First-principles data

HSE06 on r²SCAN geometries gives a Zn atom (bonded to 4 O; 3.95 Å from the defect) at an O vacancy holding one H (charge -1; as H on metal; the missing O was bonded to 2 In and 1 Ga; nearest metals Zn at 1.7 Å, In at 2.0 Å, In at 2.5 Å, Zn at 3.0 Å and Ga at 3.5 Å) in a-InGaZnO₄ (cooling rate 270 K/ps) (remark: such values missed their lab check; a learned potential made the glass; it may ionize in a larger cell; metals trap two of the electrons, and in HSE06 such forms are almost never as stable as charge +1) a nuclear quadrupole coupling constant C_Q of ⁶⁷Zn of 28.2 MHz.

LAK on r²SCAN geometries gives a Zn atom (bonded to 5 O; 3.35 Å from the defect) at an O vacancy (charge 0; the missing O was bonded to 2 In and 1 Zn; nearest metals In at 1.7 Å, Zn at 1.8 Å, In at 1.9 Å, In at 3.3 Å and Zn at 3.3 Å) in amorphous 3:1:1 indium-gallium-zinc oxide (remark: such values missed their lab check; a learned potential made the glass; it may ionize in a larger cell; includes a lasting rearrangement of the glass) a nuclear quadrupole coupling constant C_Q of ⁶⁷Zn of -13.8 MHz.

LAK on r²SCAN geometries gives a Zn atom (with a share of the trapped electrons; neighbours O at 1.95, 1.96 and 2.37 Å; nearest metal Zn at 2.58 Å; 3.72 Å from the defect) at an O vacancy holding one H (charge -1; as H on metal; the missing O was bonded to 2 Ga and 2 Zn; nearest metals Ga at 1.8 Å, Ga at 2.2 Å, Zn at 2.4 Å, Zn at 2.6 Å and Zn at 2.9 Å) in amorphous 1:3:6 indium-gallium-zinc oxide (remark: such values missed their lab check; a learned potential made the glass; metals trap two of the electrons, and in HSE06 such forms are almost never as stable as charge +1) a nuclear quadrupole coupling constant C_Q of ⁶⁷Zn of 30.0 MHz and an asymmetry parameter η of the electric field gradient tensor of 0.28.

LAK on r²SCAN geometries gives a Zn atom (neighbours O at 1.91, 1.94, 2.05 and 2.07 Å; nearest metal Zn at 2.86 Å; 2.52 Å from the defect) at interstitial H (charge +1; as a hydroxyl; nearest metals Zn at 2.5 Å, Zn at 2.5 Å, Zn at 2.5 Å, Zn at 2.6 Å and Zn at 2.7 Å) in amorphous indium-zinc oxide (1:3 In:Zn) (remark: such values missed their lab check; a learned potential made the glass) a nuclear quadrupole coupling constant C_Q of ⁶⁷Zn of 25.0 MHz and an asymmetry parameter η of the electric field gradient tensor of 0.53.

LAK on r²SCAN geometries predicts that a Zn atom (bonded to 4 O; 2.90 Å from the defect) at interstitial H (charge -1; as H on metal; nearest metals In at 1.7 Å, In at 2.1 Å, Zn at 2.9 Å, Ga at 3.0 Å and In at 3.1 Å) in amorphous 4:2:3 indium-gallium-zinc oxide (remark: such values missed their lab check; a learned potential made the glass; usually not the lowest form at this charge) has a nuclear quadrupole coupling constant C_Q of ⁶⁷Zn of 32.7 MHz.

DFT (r2SCAN) gives a Zn atom (bonded to 5 O; 2.88 Å from the defect) at interstitial H (charge +1; as a hydroxyl; nearest metals Zn at 2.5 Å, In at 2.6 Å, Ga at 2.7 Å, In at 2.8 Å and Zn at 2.9 Å) in amorphous 1:1:4 indium-gallium-zinc oxide (remark: such values missed their lab check; a learned potential made the glass) a nuclear quadrupole coupling constant C_Q of ⁶⁷Zn of 12.0 MHz and an asymmetry parameter η of the electric field gradient tensor of 0.61.

DFT (r2SCAN) predicts that a Zn atom (bonded to 4 O; 2.68 Å from the defect) at interstitial H (charge -1; as H on metal; nearest metals In at 1.8 Å, Ga at 2.6 Å, Zn at 2.7 Å, Zn at 2.7 Å and In at 2.7 Å) in amorphous 2:1:1 indium-gallium-zinc oxide (remark: such values missed their lab check; a learned potential made the glass; usually not the lowest form at this charge; includes a lasting rearrangement of the glass) has a nuclear quadrupole coupling constant C_Q of ⁶⁷Zn of 20.7 MHz and an asymmetry parameter η of the electric field gradient tensor of 0.17.

LAK on r²SCAN geometries gives a Zn atom (bonded to 4 O; 3.32 Å from the defect) at an O vacancy holding one H (charge +1; as H on metal; the missing O was bonded to 1 In and 4 Zn; nearest metals Zn at 1.8 Å, Zn at 2.2 Å, In at 2.2 Å, Zn at 2.6 Å and Zn at 2.7 Å) in amorphous indium-zinc oxide (1:5 In:Zn) (remark: such values missed their lab check; a learned potential made the glass) a nuclear quadrupole coupling constant C_Q of ⁶⁷Zn of -10.2 MHz.

HSE06 on r²SCAN geometries predicts that a Zn atom (bonded to 4 O at 1.96 to 2.02 Å) in amorphous 5:1:6 indium-gallium-zinc oxide (quenched structure 2, no defects) (remark: such values missed their lab check; a learned potential made the glass; the sign means little, as η is near 1) has a nuclear quadrupole coupling constant C_Q of ⁶⁷Zn of 18.3 MHz.

HSE06 on r²SCAN geometries predicts that a Zn atom (bonded to 4 O at 1.89 to 2.04 Å) in amorphous indium-zinc oxide (1:2 In:Zn) (quenched structure 1, no defects) (remark: such values missed their lab check; a learned potential made the glass) has a nuclear quadrupole coupling constant C_Q of ⁶⁷Zn of -18.9 MHz.

DFT (r2SCAN) gives a Zn atom (bonded to 4 O; 1.79 Å from the defect) at an O vacancy (charge +2; the missing O was bonded to 1 In, 1 Ga and 2 Zn; nearest metals Zn at 1.8 Å, In at 2.3 Å, Zn at 2.5 Å, Zn at 3.0 Å and Ga at 3.1 Å) in amorphous In-Ga-Zn oxide (In:Ga:Zn = 1:1:2) (remark: such values missed their lab check; a learned potential made the glass; includes a lasting rearrangement of the glass) a nuclear quadrupole coupling constant C_Q of ⁶⁷Zn of 36.0 MHz and an asymmetry parameter η of the electric field gradient tensor of 0.63.

LAK on r²SCAN geometries predicts that a Zn atom (bonded to 4 O; 3.83 Å from the defect) at an O vacancy (charge 0; the missing O was bonded to 2 Ga and 2 Zn; nearest metals Ga at 1.4 Å, Ga at 1.6 Å, Zn at 2.3 Å, Zn at 2.8 Å and Zn at 2.9 Å) in amorphous Ga-Zn oxide (Ga:Zn = 1:1) (remark: such values missed their lab check; a learned potential made the glass) has a nuclear quadrupole coupling constant C_Q of ⁶⁷Zn of -17.5 MHz.

LAK on r²SCAN geometries predicts that a Zn atom (bonded to 4 O at 1.95 to 2.18 Å) in amorphous Ga-Zn oxide (Ga:Zn = 1:5) (defect-free, quenched sample 2) (remark: such values missed their lab check; a learned potential made the glass) has a nuclear quadrupole coupling constant C_Q of ⁶⁷Zn of 20.8 MHz.

r²SCAN with semicore states gives a Zn atom (bonded to 4 O at 1.93 to 2.09 Å) in amorphous 2:2:1 indium-gallium-zinc oxide (quenched structure 7, no defects) (remark: such values missed their lab check; a learned potential made the glass) a nuclear quadrupole coupling constant C_Q of ⁶⁷Zn of -19.3 MHz.

LAK on r²SCAN geometries gives a Zn atom (bonded to 4 O; 2.96 Å from the defect) at an O vacancy holding one H (charge +1; as H on metal; the missing O was bonded to 3 In and 1 Zn; nearest metals In at 2.0 Å, In at 2.2 Å, Zn at 2.3 Å, In at 2.4 Å and Zn at 3.2 Å) in amorphous 4:1:1 indium-gallium-zinc oxide (remark: such values missed their lab check; a learned potential made the glass) a nuclear quadrupole coupling constant C_Q of ⁶⁷Zn of -15.2 MHz.

LAK on r²SCAN geometries gives a Zn atom (bonded to 4 O at 1.86 to 2.15 Å) in amorphous 1:3:2 indium-gallium-zinc oxide (quenched structure 1, no defects) (remark: such values missed their lab check; a learned potential made the glass; the sign means little, as η is near 1) a nuclear quadrupole coupling constant C_Q of ⁶⁷Zn of 24.9 MHz.